First-principles data

In experiments on FeF2 (P42/mnm), the ordered moment is 4 μB (for Fe, 23 K). In experiments on FeF2 (amorphous), the saturation moment per atom is 1.3 μB (film, approximate; saturated at high field, below 21 K, magnetization).
Task: estimate the r²SCAN+U+rVV10 result for FeF2 (ferrous fluoride) (No. 12).
Answer: largest atomic moment 3.43 μB, magnetisation 0.42 T and lead of parallel spins over the best other order -13 meV per magnetic atom

Task: estimate the r²SCAN+U result for silver manganese oxide (Ag2Mn3O8) (No. 166).
Answer: energy of formation -1.3 eV per atom

Task: estimate the DFT-HSE06 result for Tl4BaSI4 (I4/m).
Answer: calculated least direct gap 2.80 eV

Q: What does DFT-r2SCAN give for beryllium iron chromium oxide (BeFeCrO4) (No. 62)?
A: The energy of formation is -2.3 eV per atom.

Task: estimate the DFT-r2SCAN result for Y3Rh (Pnma).
Answer: density 5.63 g/cm³, energy above competing phases -7 meV/atom, cohesive energy 4.97 eV/atom and states at Fermi level 0.91 per eV per atom

Task: estimate the DFT-r2SCAN result for the Ba-Mg-Mn-Bi compound BaMgMnBi2 (No. 156).
Answer: density 6.31 g/cm³, energy above competing phases 40 meV/atom and cohesive energy 2.94 eV/atom

When Li2PdF6 (P42/mnm) is measured, the density is 4.02 g/cm³ (Na2SnF6 type, X-ray).
Task: estimate the DFT-r2SCAN result for lithium palladium fluoride (Li2PdF6) (No. 136).
Answer: density 4.06 g/cm³, energy above competing phases -129 meV/atom and cohesive energy 3.69 eV/atom

Measurements on CaO (phase not stated) find a smallest direct gap of 6.93 eV (85 K, from exciton states).
Task: estimate the DFT-HSE06 result for CaO (calcia) (No. 221).
Answer: calculated least direct gap 4.82 eV

Q: What does the RPA on formation and cohesion (on PBEsol's orbitals) give for CuBe3S4 (Pmm2)?
A: The formation energy by the RPA is -0.96 eV per atom and the cohesive energy by the RPA is 3.90 eV per atom.

Q: What does DFT-r2SCAN give for the Y-Pt-Ga compound YPtGa (No. 189)?
A: The calculated band gap is 0.0 eV.

Q: What does DFT-PBE give for tungsten osmium boride (W2OsB) (No. 62)?
A: The density is 18.04 g/cm³, the energy above competing phases is 88 meV/atom, the cohesive energy is 7.99 eV/atom and the states at Fermi level is 0.57 per eV per atom.

Measurements on RbCoF3 (Pm-3m) find a Néel temperature of 100 K (approximate).
Task: estimate the r²SCAN linear response, Monte Carlo result for RbCoF3 (Pm-3m).
Answer: Néel temperature by linear response 188 K